DFT results

monoclinic PtTi4Hf2Sb (Pm, #6) by SG4 -> calculated bandgap energy 0.00 eV